Calculated properties

Task: estimate the PBEsol on r2SCAN geometries result for a calcium atom occupying a rhodium lattice site in RhSi (space group Pnma) (remark: not checked against measurements).
Answer: solution energy (against bulk Ca and bulk Rh) 3.44 eV

Q: What does DFT-HSE06 give for a rhenium atom occupying a bismuth lattice site in rhombohedral Bi2Se3 (space group R-3m) (remark: this charge state isn't settled)?
A: The distance from the Re atom to its nearest neighbour, Se (charge +1) is 2.55 Å and the displacement of the Re atom from the lattice site (charge +1) is 0.28 Å.

Q: What does LAK ΔSCF on r2SCAN geometries give for an O atom (neighbours Ga at 1.86 Å (which has 4 O), In at 2.04 Å (5 O), In at 2.31 Å (5 O); 1.98 Å from the defect) at an O vacancy (charge +2; the missing O was bonded to 1 In and 2 Ga; nearest metals Ga at 2.2 Å, In at 2.2 Å, Ga at 2.8 Å, Zn at 3.0 Å and In at 3.1 Å) in amorphous In-Ga-Zn oxide (In:Ga:Zn = 2:3:1) (remark: not checked against measurements; a learned potential made the glass; without the cell's charged background, about 0.2 eV higher per unit of positive charge)?
A: The core-level O 1s binding-energy shift (relative to its element's mean in the defect-free film) is 0.29 eV.

Q: What does PBE0-D3(BJ) on a saddle from the learned potential OrbMol-v2 give for the gas-phase reaction RhCl(CO)2 + CH3SH → Rh(CH3S)(CO)2 + HCl (remark: not checked against measurements; DFT didn't confirm this saddle)?
A: The transition-state electronic energy relative to the separated reactants (singlet path) is -24.4 kJ/mol.

Task: estimate the r2SCAN on r2SCAN+rVV10 geometries result for a C atom (bonded to 3 H and C) of intact adsorbed BuSH on bare (-111) surface of monoclinic ZrO2 (adsorbed at a surface density of 0.75 × 10¹⁴ per cm²) (remark: at best metastable, as a reacted form is lower).
Answer: Bader charge of C (ground state) -0.02 e, Bader charge of C (with the core hole, counting its charge) -1.09 e and adsorbate's gain of Bader electrons with the core hole (which overstates the charge transfer) 0.08

Q: What does r2SCAN-D4//rev-vdW-DF2 give for solid Co(C15H23Si2)2 (C15H23Si2 has SMILES C[Si](C)(C)c1cc([Si](C)(C)C)[c-]2ccccc12) (crystal of discrete molecules packed in P21/c, 4 f.u. in the primitive cell) (remark: the same calculation in rev-vdW-DF2 missed its lab check on differences between like compounds)?
A: The static sublimation energy (no vibrations) is 142.2 kJ/mol, the sublimation enthalpy at 298 K (estimated as the static energy minus 2RT) is 137.3 kJ/mol and the D4 dispersion part of the static sublimation energy is 106.7 kJ/mol.

Task: estimate the r2SCAN molecular dynamics result for one impact of a neutral 25 eV Ne atom on Si(100)-2×1 fully covered by Cl-Si-Si-Cl dimers (incident along the surface normal, on a trajectory passing 1.91 Å from the Si atom 1.2 Å below the top and 0.14 Å from the Si atom 2.5 Å below the top, substrate at 0 K) (remark: one trajectory, not a mean).
Answer: closest approach of the projectile to any Cl atom 2.43 Å, closest approach of the projectile to any Si atom 1.22 Å, greatest recoil energy of any of the slab's Si atoms 14.38 eV and greatest recoil energy of any of the slab's Cl atoms 0.40 eV

Q: What does RPBE at r2SCAN's lattice give for the complex formed by a nitrogen atom occupying an oxygen lattice site and the hydrogen interstitial in periclase (MgO) (charge +1, Cs but nearly C3v symmetry, local vibrational mode: the 2nd highest of 3, a bend or wag of H across its bond to N)?
A: The harmonic wavenumber is 1194 cm-1.

Q: What does PBE0-D3(BJ)//ωB97X-D3(BJ) give for the gas-phase dissociative ionization e⁻ + PMe2(NEtMe) → PMe2 + NEtMe⁺ (rearranged) + 2 e⁻ (remark: not checked against measurements)?
A: The thermochemical threshold energy at 0 K is 8.05 eV.

Task: estimate the r2SCAN+rVV10//rev-vdW-DF2 result for surface-bound CH3CCH2 on aluminum-terminated NiAl(100) (remark: the same calculation in rev-vdW-DF2 missed its lab check).
Answer: formation energy (against CH4(g) and H2(g)) 2.02 eV

Q: What does r2SCAN on HSE06 geometries give for the complex formed by a magnesium atom occupying a hafnium lattice site and a titanium atom occupying a hafnium lattice site in HfZrO4 (space group Pc) (polar orthorhombic phase, Hf and Zr in alternate (001) planes, charge -1, spin 1/2, about C1 symmetry, nucleus: Mg with 6 O at 2.08 to 2.34 Å, part of the defect, 2.1 Å from the atom with the most spin) (remark: this charge is never the stable one; the isotropic part lacks core polarization)?
A: The isotropic ²⁵Mg hyperfine coupling a is 2.79 MHz and the axial ²⁵Mg hyperfine coupling b (A∥ = a + 2b) is -0.19 MHz.

Task: estimate the r2SCAN with semicore states result for an O atom (bonded to 1 In and 3 Zn at 1.96 to 2.28 Å) in amorphous In-Ga-Zn oxide (In:Ga:Zn = 1:1:2) (defect-free, quenched sample 7) (remark: such values missed their lab check; a learned potential made the glass).
Answer: quadrupole coupling C_Q of ¹⁷O 2.54 MHz

Q: What does HSE06-D3(BJ)//r2SCAN+rVV10 with a CCSD(T) cluster correction give for the etch step (*N)SiF3 + HF(g) + HF(g) → *NH + HF(g) + SiF4(g) (HF breaking the last Si-N back bond, with a second HF as the proton's relay; once the site has reacted with 2 HF) on β-Si3N4(0001) with a mixed termination of 6.0 OH nm⁻² and 6.0 NH nm⁻² (A_cell = 1.50 nm²) (remark: not checked against measurements; the adsorbed state has already changed a bond; the surface is metastable, as it has a lower form)?
A: The co-adsorption energy of both molecules before reaction (negative if bound) is -0.98 eV.

Task: estimate the r2SCAN + T-matrix result for Ta on Ga's site in β-Ga2O3 (space group C2/m) (octahedral Ga site, charge +2) (remark: not checked against measurements; the defect's scattering is probably a little low; a charged defect's resonance can depend on the cell's size).
Answer: lowest resonant phonon-scattering frequency (sharp or broad, from the scattering phase shifts) 2.3 THz

Q: What does ωB97X-D3(BJ) give for the transition state of the gas-phase protolysis Pt(MeCp)(CH3)2I + HI → Pt(MeCp)(CH3)I2 + CH4 (singlet PES, step 1/2)?
A: The H-C distance (bond that the reaction forms) is 1.39 Å and the H-C Mayer bond order (bond that the reaction forms) is 0.38.

Q: What does DFT-r2SCAN give for an O atom (bonded to 1 Ga and 2 Zn; 2.86 Å from the defect) at an O vacancy holding one H (charge +1; as H on metal; the missing O was bonded to 2 Ga and 1 Zn; nearest metals Ga at 1.8 Å, Zn at 2.1 Å, Ga at 2.8 Å, Zn at 2.9 Å and Ga at 3.2 Å) in Ga-Zn-O in the amorphous phase (Ga:Zn at. ratio 1:1) (remark: such values missed their lab check; a learned potential made the glass)?
A: The quadrupole coupling C_Q of ¹⁷O is 4.59 MHz and the field-gradient asymmetry η is 0.70.